Computed values

Calculations on a C atom (bonded to H and 2 C, and to Ru of the surface; one of 2 alike) of intact adsorbed NiCp2 on 0.25 ML O(hcp)/Ru(0001)-(2×2) (coverage 0.99 per nm²) with PBEsol ΔSCF on r²SCAN+rVV10 geometries (remark: its lab check passed, but had no case like this; partly dissociated, with a bond stretched by over 18%) yield a C 1s BE (vs. E_F, one-point calibration to experiment) of 283.47 eV.
With r2SCAN, we obtain for an S-for-N substitution at an N dangling-bond site back-bonded to two Si, near the Si2N2O/Si(001) interface (0.4 Å into the amorphous Si2N2O from interface 1) (remark: one site in one model; a metastable level in HSE06; the defect moves or rebonds away from this site; a nearby site is lower; a lower state of another sort isn't counted; includes a wider rearrangement of the stack; its depth differs with its charge; the same calculation in HSE06 missed its lab check) a (+2/+1) charge transition level above the Si VBM of 0.41 eV.
Calculations on Si–O bond cleavage in the low-k organosilicate cluster model Si(CH3)2(OH)–OSi(OH)3 by OH⁻ with N(CH3)4⁺ in aqueous solution (3 further explicit waters, etchant at 1 mol/L, its parts already together, associative path) with LC-ωPBE-D3(BJ)/SMD//B3LYP-D4 (remark: this method missed its lab check; the change with temperature is unreliable) yield a log10 of the Eyring rate constant per bond (s⁻¹) at 80 °C and 1 M preassociated etchant of -0.7.
With r²SCAN on HSE06 geometries, we obtain for Pt_i in wurtzite GaN (charge +1, spin 1/2, about C1 symmetry, nucleus: Pt with 3 N at 1.95 to 2.45 Å and 5 Ga at 2.23 to 2.67 Å, part of the defect and with the most spin) (remark: transition-metal guests' couplings missed their lab check; the orbital term is left out, and may be large; in a test radical the isotropic part was over 25% off the all-electron value) a b(¹⁹⁵Pt) (A_∥ = a_iso + 2b) of -151 MHz.
Calculations on an In atom (with a share of the trapped electrons; neighbours O at 2.14, 2.15 and 2.35 Å; nearest metal Zn at 2.71 Å; 3.26 Å from the defect) at interstitial H (charge -1; as a hydroxyl; nearest metals Ga at 2.3 Å, Zn at 2.4 Å, In at 2.9 Å, Zn at 3.1 Å and In at 3.3 Å) in amorphous multicomponent oxide with In, Ga and Zn cations in a mole ratio of 2:1:2 with r2SCAN (remark: a learned potential made the glass; the structure isn't a minimum in HSE06; metals trap two of the electrons, and in HSE06 such forms are almost never as stable as charge +1; includes a lasting rearrangement of the glass) yield a sphere-projected s population difference for the same atom (defective minus defect-free) of 0.23.
Calculations on wet cleavage of the Si-O bond of Si(C6H5)(OH)2-OSiH3 by water, no added acid or base (cluster model of a low-k film or silane monolayer) (3 further explicit waters, in pure water, associative path) with B3LYP-D4/C-PCM (remark: this method missed its lab check) yield a Gibbs free energy increase at 25 °C between the two points that define the ωB97M-V barrier of 95.4 kJ/mol.
Calculations on the band of the bend of GeH bonded to three Ge (2 modes per cell) at the reacting site before the step AsH3(g) + H* → AsH2* + H2(g) (at a surface Ge atom) on H-terminated Ge(111) (1.2 nm² cell) with r²SCAN+rVV10 (remark: not checked against measurements) yield an IR intensity per cell with the field normal to the surface of 0.0 km/mol.
Calculations on a Ru atom (in a molecule with no bond to the surface; bonded to 10 C) of intact adsorbed (2,4-dimethylpentadienyl)(ethylcyclopentadienyl)ruthenium on α-Al2O3 (0001) (hydroxylated, bridging OH: 15.3 nm⁻²) (coverage 0.73 per nm²) with PBEsol ΔSCF on r²SCAN+rVV10 geometries (remark: not checked against measurements; less sure for a transition metal in a compound) yield a core-level Ru 3d5/2 binding-energy shift (relative to Ru bonded to 10 C in gaseous Ru(EtCp)(dmpd)) of -0.84 eV.
Calculations on one impact of a neutral 5 eV Cl atom on clean TiN(100) (incident along the normal, aimed at a point 0.1 Å from the highest Ti atom, on a line that passes 0.10 Å from Ti 0.2 Å below the top and 0.10 Å from N 2.2 Å below the top, slab at 0 K, at the moment of the greatest force on the projectile) with r²SCAN molecular dynamics (remark: one trajectory, not a mean) yield a force on the bombarding species of 30.2 eV/Å, a projectile–Ti nearest-neighbor distance of 1.65 angstrom and a depth z of the projectile (z = 0 at the topmost host atom, z > 0 below) of -1.54 angstrom.
With LAK ΔSCF on r²SCAN geometries, we obtain for an O atom (of a hydroxyl; neighbours Ga at 1.95 Å (which has 4 O), In at 2.33 Å (6 O), In at 2.34 Å (6 O); H at 0.978 Å; 0.98 Å from the defect) at an O vacancy holding two H (charge +2; as one H on metal and a hydroxyl; the missing O was bonded to 4 In; nearest metals In at 2.1 Å, In at 2.2 Å, In at 2.5 Å, In at 2.6 Å and Ga at 3.6 Å) in amorphous In-Ga-O with In:Ga = 2:1 (remark: a learned potential made the glass; without the cell's charged background, about 0.2 eV higher per unit of positive charge) a core-electron binding energy shift ΔCEBE of O 1s from the O mean in the defect-free film of 2.03 eV.
With ωB97M-V/SMD//B3LYP-D4, we obtain for the rupture of the Si–N linkage of Si(NH2)F2-N(SiH3)2, a molecular model of silicon nitride, by HF together with H3PO4 in aqueous medium (3 further explicit waters, etchant at 1 mol/L, its parts already together, associative path) (remark: this method missed its lab check) an electronic energy ΔE of the prereaction complex referenced to the free reactants of -37.7 kJ/mol, an electronic energy of the first intermediate (adduct) relative to the separated reactants of -107.5 kJ/mol, an electronic energy of the second transition state (formation of the Si–O bond) with respect to the isolated reactants of -86.5 kJ/mol, a ΔE(TS3) vs. separated reactants (2 H transfers) of -117.0 kJ/mol, an electronic energy of INT3 (adduct) relative to the separated reactants of -153.6 kJ/mol and an electronic energy of TS4 (Si–N bond cleavage) relative to the separated reactants of -117.1 kJ/mol.
Calculations on a surface Hf atom (bonded to 4 O, and to C of the adsorbate; 0.9 Å below the adsorbate-free surface's top heavy atom) beside intact adsorbed SiMe3(NHSiMe3) on pristine (001) facet of m-HfO2 (coverage 0.95 per nm²) with HSE06 ΔSCF on r²SCAN+rVV10 geometries (remark: its lab check passed, but had no case like this; the surface is metastable, as it has a lower form; at best metastable, as a reacted form is lower; a bond of the surface opens; less sure for a transition metal in a compound) yield a Hf 4f7/2 CLS relative to the substrate component of 0.27 eV.